Calculated properties

one Rh atom filling a single Nb vacancy 1.2 Å beneath the Si-terminated (10-12) facet of NbSi2 by r2SCAN+rVV10 on rescaled rev-vdW-DF2 geometries (remark: the same calculation in rev-vdW-DF2 missed its lab check on pure metals) -> formation energy of substitutional Rh on the Nb site (referenced to the elemental solids) 0.04 eV, E_seg (vs. equivalent site 4.1 Å deep, negative when this site is preferred) -0.95 eV
Sc_Si defect in the topmost plane of the Si-terminated (10-12) surface of TaSi2 by RPBE on rescaled rev-vdW-DF2 geometries (remark: the same calculation in rev-vdW-DF2 missed its lab check on pure metals) -> formation energy of substitutional Sc on the Si site (referenced to the elemental solids) 0.53 eV, E_seg (vs. equivalent site 4.2 Å deep, negative when this site is preferred) -0.87 eV
single fluorine atom substituted into the ruthenium lattice 2.3 Å beneath the (10-11) face by BEEF-vdW on rescaled rev-vdW-DF2 geometries (remark: the same calculation in rev-vdW-DF2 missed its lab check on pure metals) -> F_Ru defect formation energy with chemical potentials fixed by gas-phase HF minus ½ H2 for F and the elemental solid for Ru 4.38 eV, E_seg (vs. equivalent site 4.4 Å deep, negative when this site is preferred) 0.00 eV
Mg_Si defect 2.6 Å beneath the Si/Ti-terminated (0001) surface of Ti5Si3 by rev-vdW-DF2 (remark: this method missed its lab check on pure metals; run without spin, though it may be magnetic) -> formation energy of substitutional Mg on the Si site (referenced to the elemental solids) 3.27 eV
one germanium atom incorporated substitutionally on the titanium sublattice 1.3 Å beneath the C49-TiSi2(021) surface terminated by silicon, axes a < c < b, Ge relaxes off the site by r2SCAN+rVV10 on rescaled rev-vdW-DF2 geometries (remark: the same calculation in rev-vdW-DF2 missed its lab check on pure metals; the real surface would probably be partly covered by its own adatoms; a host atom moved far off its site) -> formation energy of substitutional Ge on the Ti site (referenced to the elemental solids) 2.89 eV
Ni in place of one Si atom 2.3 Å below the Mo/Si-terminated tetragonal MoSi2(110) surface by RPBE on rescaled rev-vdW-DF2 geometries (remark: the same calculation in rev-vdW-DF2 missed its lab check on pure metals) -> substitutional formation energy referenced to ferromagnetic solid Ni and to solid Si 1.47 eV, E_seg (vs. equivalent site 4.5 Å deep, negative when this site is preferred) -0.21 eV
Ti atom occupying an Ru site in amorphous Ru46W28N26, sample mean, one value per site by RPBE on r2SCAN geometries (remark: not checked against measurements; a learned potential made the glass; only 2 sites gave a value) -> E_sub (vs. bulk Ti and bulk Ru) -1.91 eV
Be atom occupying an Zr site in amorphous ZrB2, sample mean, one value per site by RPBE on r2SCAN geometries (remark: not checked against measurements; a learned potential made the glass) -> E_sub (vs. bulk Be and bulk Zr) 2.53 eV
Si/Ti-terminated TiSi(210) with one outermost Si atom replaced by Sn, setting with a > c > b by rev-vdW-DF2 (remark: this method missed its lab check on pure metals; run without spin, though it may be magnetic) -> E_sub (Sn replacing Si, solid α-Sn and solid Si references) 0.20 eV, E_seg (vs. equivalent site 5.0 Å deep, negative when this site is preferred) -1.69 eV
one Ga_Ti substitutional defect at 0.2 Å depth under the TiN(100) surface by BEEF-vdW on rescaled rev-vdW-DF2 geometries (remark: the same calculation in rev-vdW-DF2 missed its lab check on pure metals) -> energy change on replacing one titanium atom with gallium drawn from gaseous GaH3 less 3/2 H2, the removed atom going to solid titanium 2.35 eV, E_seg (vs. equivalent site 4.2 Å deep, negative when this site is preferred) -0.60 eV
Nb in place of one Co atom 0.9 Å below the Co/Si-terminated CoSi(100) surface by r2SCAN+rVV10 on rescaled rev-vdW-DF2 geometries (remark: the same calculation in rev-vdW-DF2 missed its lab check on pure metals; the slab may have a lower magnetic state; the clean slab may be magnetic) -> ΔE for host + Nb(s) → host with Nb replacing one Co + Co(s, ferromagnetic) 0.64 eV
Pt atom occupying an Ta site in amorphous TaC, sample mean, one value per site by PBEsol on r2SCAN geometries (remark: not checked against measurements; a learned potential made the glass) -> E_sub (vs. bulk Pt and bulk Ta) 2.16 eV